Calculated properties

1. Sc2AsSb (Imma): r2SCAN volume 23 Å³/atom
2. Hg₄Cd₂S₃Se₃ (Cm), -2.4% equibiaxial strain in (100): PBEsol volume 27 Å³/atom